{"formula": "monoclinic VIn7Cu8Se8S8", "sg": "C2", "xc": "r²SCANh", "total magnetic moment per atom [Bohr magnetons per atom]": 0.06}